First-principles data

When ScTe (scandium monotelluride) [Fm-3m, No. 225] is calculated with r2SCAN, the density is 5.62 g/cm³, the energy above competing phases is 78 meV/atom, the cohesive energy is 4.41 eV/atom and the states at Fermi level is 0.75 per eV per atom. Experimentally, ScTe (hexagonal, P63/mmc) has a density of 5.65 g/cm³ (298 K).